Calculated properties

RbTlAlF5 (P-6m2, no. 187) was studied in DFT (r2SCAN), where its energy of formation equals -3.18 eV/atom.
Rb2GeCl4 (I4/mmm, no. 139) was studied in DFT (r2SCAN), where its energy of formation equals -1.68 eV/atom.